Simulation summary

XeF2 on mono-H-terminated Ge(100)-(2×1), both dimer atoms carrying one H each (coverage 0.78 per nm², intact) was studied in r²SCAN+rVV10 (remark: at best metastable, as a reacted form is lower in r2SCAN+rVV10), where its shortest nonbonded distance from adsorbate F to surface Ge equals 2.95 Å and its largest change in Xe-F bond length on adsorption equals 0.032 Å.

Within transition-state theory on ωB97M-V//r²SCAN+rVV10, the reaction O-H* + SiMe2(nBu)(NMe2) → O-SiMe2(nBu)* + HNMe2 (SiMe2(nBu)(NMe2) = butyl(dimethylamino)dimethylsilane) on amorphous Al2O3 with 7.2 OH per nm² (2.22 nm² cell, gas at 10 Pa) (remark: r2SCAN+rVV10 missed its lab check on sticking probabilities; a lower path may exist; one patch of a glass that a learned potential made; the slab has a lower form) is found to have a log10 of the net rate per site in s⁻¹, ignoring competing reactions (150 °C) of -1.4, a log10 of the net rate per site in s⁻¹, ignoring competing reactions (250 °C) of -1.7, a log10 of the net rate per site in s⁻¹, ignoring competing reactions (350 °C) of -2.2 and a log10 of the net rate per site in s⁻¹, ignoring competing reactions (450 °C) of -2.5.

A freestanding 0.49-nm-diameter nanowire oriented along the [110] direction of AlRu (space group #221) (6 atoms per repeat, as Al3Ru3) was studied in r2SCAN (remark: partly reconstructed from the ideal cut; magnetic here, unlike the bulk, perhaps spuriously), where its mean change in bond length on relaxing from the ideal cut equals -3.9 % and its largest distance between nuclei across the wire equals 3.4 Å.

Within r²SCAN ΔSCF on HSE06 geometries, the mean line of the regular O atoms inside the amorphous SiO2 on the channel's lower face in a stack of ZrO2/SiO2 on Si(001) (remark: one small model of the interface; includes this model's interface dipole) is found to have a core-level O 1s binding energy (from the valence band maximum of Si, calibrated to one measured line) of 532.29 eV.

A Ga atom (with a share of the trapped electrons; neighbours O at 1.86, 1.90 and 1.96 Å; nearest metal In at 2.72 Å; 3.88 Å from the defect) at interstitial H (charge -1; as a hydroxyl; nearest metals Zn at 2.4 Å, In at 2.5 Å, In at 2.5 Å, In at 2.6 Å and In at 2.9 Å) in In-Ga-Zn oxide (amorphous, 2:3:1 metal atomic ratio) was studied in r2SCAN (remark: not checked against measurements; a learned potential made the glass; metals trap two of the electrons, and in HSE06 such forms are almost never as stable as charge +1; includes a lasting rearrangement of the glass; without the cell's charged background, about 0.2 eV higher per unit of positive charge; with the core hole its sign may differ), where its initial-state Ga 1s binding-energy shift (relative to its element's mean in the defect-free film) equals -0.26 eV and its initial-state Ga 1s binding-energy shift (relative to the same atom without the defect) equals -0.09 eV.

Al(OEt)3 adsorbed on α-cristobalite SiO2(101) with 4.9 single silanols per nm² (coverage 0.61 per nm², intact) was studied in r²SCAN+rVV10, where its net Bader charge on the adsorbate equals 0.10 e and its vacuum level shift on adsorption equals -0.18 eV.

Within r²SCAN+rVV10, B2H6 adsorbate on a free graphene layer (coverage 0.77 per nm², intact) is found to have a shortest nonbonded distance from adsorbate H to surface C of 2.77 Å and a largest change in B-H bond length on adsorption of 0.004 Å.

The etch step (*Si)2SiBr2 + Br(g) → (*Si)SiBr3 + *Si• (Br• breaking the Si-Si back bond; once the site has reacted with 1 HBr) on Si(111) with every top Si atom bearing a single H (1.15 nm² cell) was studied in r²SCAN+rVV10 (remark: its electronic state is in doubt; the saddle covers only a later part of the step), where its zero-point correction to the activation barrier (from the start of the path) equals 0.00 eV.

gaseous ZnMePh (name: methyl(phenyl)zinc) was studied in B2GP-PLYP-D3(BJ)//ωB97X-D3(BJ) (remark: not checked against measurements), where its vertical ionization energy equals 8.96 eV and its adiabatic ionization energy equals 8.61 eV.

Within harmonic transition-state theory on optB88-vdW//rev-vdW-DF2, the elementary step CHCHCHCHCHCHCHCH* + O* → CHCHCHCHCHCHCCH* + OH* on Cu(111) (remark: the same calculation in rev-vdW-DF2 missed its lab check on barriers) is found to have a log10 of the forward rate constant in s⁻¹ (200 °C, per site at unit coverages) of 1.9, a log10 of the forward rate constant in s⁻¹ (300 °C, per site at unit coverages) of 3.9, a log10 of the forward rate constant in s⁻¹ (400 °C, per site at unit coverages) of 5.3 and a log10 of the backward rate constant in s⁻¹ (300 °C, per site at unit coverages) of 2.9.

Within rev-vdW-DF2//r²SCAN+rVV10, the reaction H2O(g) + CH3* → OH* + CH4(g) (exchange with a surface group; the molecule's H atom bonds to the surface group's C atom, and the rest of the molecule stays on the surface) at a surface Ga atom on otherwise clean GaN(11-20) (a neighbouring N bears H, 1.14 nm² cell) (remark: not checked against measurements) is found to have an adsorption energy before reaction (negative if bound) of -1.45 eV and a reaction energy (from the separated reactants to the separated products) of -0.17 eV.

Within rev-vdW-DF2//r²SCAN+rVV10, the reaction H(g) + SiH3* → SiH2* + H2(g) (abstraction by a radical) at a surface C atom on otherwise H-covered 4H-SiC(000-1) (a neighbouring C bears H, 0.98 nm² cell) (remark: r2SCAN+rVV10 missed its lab check on barriers; the saddle may be that of another motion) is found to have an activation barrier (from the adsorbed state) of 0.01 eV, a transition-state energy (relative to the separated reactants) of -0.08 eV, a reverse barrier (from the adsorbed products) of 0.81 eV and an overall barrier (largest rise from any state to a later one, desorption included) of 0.06 eV.

Within r²SCAN+rVV10, (cyclopentadienyl)tris(dimethylamido)hafnium adsorbed on a full inhibitor layer of methanesulfonic acid (bound by MeSO3H → CH3SO3* + ½ H2; 6.1 per nm²) on clean (110) surface of tungsten (1.48 nm² cell) is found to have a shortest distance from the molecule's H to an inhibitor's O of 2.24 Å, a height of the precursor's Hf above the undisturbed layer's top heavy atom of 3.9 Å and a net Bader charge of the adsorbed molecule of 0.01 e.

Interstitial Au in zinc-blende SiGe (space group F-43m) (an ordered alloy, in the lowest form on its migration path) was studied in PBEsol (remark: a rival form or path lies close; not checked against measurements), where its lowest principal value of the elastic dipole (positive if it expands the crystal) (charge -1, Fermi level at the valence band top) equals 5.9 eV, its middle principal value of the elastic dipole (positive if it expands the crystal) (charge -1, Fermi level at the valence band top) equals 5.9 eV and its highest principal value of the elastic dipole (positive if it expands the crystal) (charge -1, Fermi level at the valence band top) equals 14.3 eV.

Within HSE06 on r²SCAN geometries, Si-doped In2O3 (Ia-3, 9.5×10²⁰ cm⁻³, 3.12% of In sites substituted) (periodic array of neutral dopants, site beside 6 O, at the undoped r2SCAN lattice, site symmetry -3, no spin-orbit coupling) (remark: this method missed its lab check; another form is close in energy, and other methods may prefer it) is found to have a rise of the absorption edge (undoped host with as many electrons in rigid bands) of 1.213 eV, an optical effective mass (undoped host with as many electrons in rigid bands) of 0.375 m_e and a unscreened plasma energy (undoped host with as many electrons in rigid bands) of 1.87 eV.

the reaction RuO(dmpd)* → Ru(dmpd)* + O* on Ru(10-11) (dmpd: 2,4-dimethylpentadienyl) was studied in harmonic transition-state theory on rev-vdW-DF2 (remark: this method missed its lab check on barriers), where its log10 of the forward rate constant in s⁻¹ (200 °C) equals 10.5, its log10 of the forward rate constant in s⁻¹ (300 °C) equals 10.9, its log10 of the forward rate constant in s⁻¹ (400 °C) equals 11.2 and its log10 of the backward rate constant in s⁻¹ (300 °C, per site at unit coverages) equals 6.5.

Within rev-vdW-DF2, a parallel bilayer of ZrS2 on GaSe in AbbA BcA stacking (sites lettered from the bottom, anions in capitals, strained to a common lattice) (remark: not checked against measurements) is found to have an electrostatic potential step (vacuum above minus below) of -72.8 mV, an interlayer shear mode of rigid layers of 16.3 cm-1 and an interlayer breathing mode of rigid layers of 33.6 cm-1.

Within r2SCAN, an O atom (bonded to 3 Ga; 2.88 Å from the defect) at an O vacancy holding one H (charge +1; as H on metal; the missing O was bonded to 3 Ga; nearest metals Ga at 1.8 Å, Ga at 2.0 Å, Ga at 2.3 Å, Ga at 3.3 Å and Zn at 3.4 Å) in a-GaZnO (Ga:Zn = 2:1) (remark: such values missed their lab check; a learned potential made the glass) is found to have a quadrupole coupling C_Q of ¹⁷O of 6.33 MHz and a field-gradient asymmetry η of 0.34.

the aqueous oxidation of the Si-Ge bond of Si(OSiH3)2(GeH3)-GeH3 (a cluster model of SiGe under its native oxide) by peracetic acid (3 further explicit waters, etchant at 1 mol/L, multistep oxidation) was studied in ωB97M-V/SMD//B3LYP-D4 (remark: this method missed its lab check; in ωB97M-V/SMD it lies below a neighboring minimum, so is no barrier from that side), where its Gibbs energy of the first transition state relative to the separated reactants (Si-O forms and H transfer, 25 °C) equals 60.7 kJ/mol.

Within rev-vdW-DF2//r²SCAN+rVV10, the reaction Sn* + F* + HCOOH(g) → Sn(HCOO)* + HF(g) at a top Sn atom (originally bonded to 6 F) on SnF4(001) (1.65 nm² cell) (remark: not checked against measurements) is found to have a reaction energy of the ligand's uptake of -0.05 eV.

Within rev-vdW-DF2, the reaction Mo(NH2)Cp2* → MoCp2* + NH2* on Mo/N-terminated β-Mo2N(001) (remark: this method puts whole depositions too far uphill) is found to have a reaction energy (each species adsorbed separately) of -0.27 eV.

the aqueous cleavage of the Si-O bond of SiF3-OB(OH)3⁻ (a cluster model of borosilicate glass) by water (helped by H3PO4) (3 further explicit waters, etchant at 1 mol/L, associative path) was studied in ωB97M-V/SMD//B3LYP-D4 (remark: this method missed its lab check), where its Gibbs energy barrier at 25 °C (largest rise from the reactants or any minimum reached first) equals 26.7 kJ/mol and its log10 of the Eyring rate per bond in s⁻¹ (25 °C, 1 mol/L of etchant) equals 8.1.

A Ga atom (bonded to 4 O; 3.05 Å from the defect) at an O vacancy holding one H (charge +1; as H on metal; the missing O was bonded to 1 Ga and 2 Zn; nearest metals Ga at 1.7 Å, Zn at 2.0 Å, Ga at 3.0 Å, Zn at 3.1 Å and Ga at 3.7 Å) in a-InGaZnO4 (low density, 5.53 g/cc) was studied in HSE06 on r²SCAN geometries (remark: such values missed their lab check; a learned potential made the glass), where its quadrupole coupling C_Q of ⁷¹Ga equals 12.4 MHz.

Within harmonic transition-state theory on optB88-vdW//rev-vdW-DF2, the reaction AlCl3* + CoCl2* → AlCl4* + CoCl* on the Al/Co-terminated CoAl(110) surface (remark: the same calculation in rev-vdW-DF2 missed its lab check on barriers; a bond is so stretched that an adsorbate may be little more than its pieces; the program warned about an electronic state; only an estimate, as no saddle converged) is found to have a log10 of the backward rate constant in s⁻¹ (300 °C, per site at unit coverages) of -2.1.

the reaction NbCp(CO)2* → NbCp(CO)* + CO* on Si-terminated NbSi2(10-12) was studied in RPBE//rev-vdW-DF2 (remark: the surface itself rearranges), where its activation barrier from the adsorbed reactant equals 0.51 eV.

Within CCSD(T)//ωB97X-D3(BJ), the gas-phase ion-pair formation e⁻ + InH3(SMe2) → InH2(SMe2)⁺ + H⁻ + e⁻ (remark: not checked against measurements) is found to have a thermochemical threshold energy at 0 K of 8.00 eV.

An O atom (bonded to 1 In and 2 Zn; to 1 In and 3 Zn without the defect; 2.56 Å from the defect) at interstitial H (charge -1; as a hydroxyl; nearest metals Zn at 2.2 Å, Zn at 2.4 Å, Zn at 2.4 Å, In at 2.6 Å and Zn at 2.7 Å) in a-InZnO (In:Zn = 1:3) was studied in r2SCAN (remark: not checked against measurements; a learned potential made the glass; it may ionize in a larger cell; metals trap two of the electrons, and in HSE06 such forms are almost never as stable as charge +1; includes a lasting rearrangement of the glass; without the cell's charged background, about 0.2 eV higher per unit of positive charge; with the core hole its sign may differ), where its initial-state O 1s binding-energy shift (relative to its element's mean in the defect-free film) equals -0.40 eV and its initial-state O 1s binding-energy shift (relative to the same atom without the defect) equals -0.09 eV.

Within r2SCAN, an O atom (bonded to 2 Ga and 1 Zn; to 2 Ga and 2 Zn without the defect; 3.86 Å from the defect) at an O vacancy holding one H (charge +1; as H on metal; the missing O was bonded to 1 In and 2 Zn; nearest metals Zn at 1.8 Å, In at 2.0 Å, Zn at 3.0 Å, Zn at 3.1 Å and Ga at 3.1 Å) in In-Ga-Zn oxide (amorphous, 1:1:4 metal atomic ratio) (remark: such values missed their lab check; a learned potential made the glass) is found to have a quadrupole coupling C_Q of ¹⁷O of 5.46 MHz and a field-gradient asymmetry η of 0.37.

Within PBE0-D3(BJ)/SMD//B3LYP-D4, the aqueous cleavage of the Si-O bond of SiF3-OSiH3 (a cluster model of SiO2) by F⁻ (3 further explicit waters, etchant at 1 mol/L, associative path) (remark: this method missed its lab check; rough, as its top isn't a saddle) is found to have a Gibbs energy barrier at 25 °C (largest rise from the reactants or any minimum reached first) of 50.8 kJ/mol and a log10 of the Eyring rate per bond in s⁻¹ (25 °C, 1 mol/L of etchant) of 3.9.

Within r2SCAN, an O atom (bonded to 1 In and 2 Ga at 1.81 to 2.13 Å) (the lower in coupling of 2 such) in a-InGaO (In:Ga = 1:2) (defect-free, quenched sample 1) (remark: such values missed their lab check; a learned potential made the glass) is found to have a quadrupole coupling C_Q of ¹⁷O of 4.48 MHz and a field-gradient asymmetry η of 0.32.

The reaction Si-H + H2 → Si-H + H2 of one molecule with one Si-H bond in hydrogenated a-SiCN containing 39 atom % H (Si36N22C28H54 supercell) (at one 1.5 Å bond picked as typical, with the attacked Si bonded to 1 H, 1 N and 2 C, and the leaving H to 1 Si) was studied in PBE0-D3(BJ) on r²SCAN+rVV10 geometries (remark: the same calculation in r2SCAN+rVV10 missed its lab check on reaction energies; the glass is a bond-switching model; an exchange, so it measures only a rearrangement of the glass), where its reaction energy (from the free gas and the empty glass, with the by-product removed to the gas, negative if favourable) equals 0.00 eV.

Within r2SCAN, the MnP-type NiSi (110) twin boundary with W in place of Si (2.94 solute atoms per nm²) is found to have a shortest W-Si distance of 2.41 Å, a shortest W-Ni distance of 2.46 Å, a Bader charge of the W solute of 0.61 e and an expansion normal to the boundary, relative to the clean one of 0.11 Å.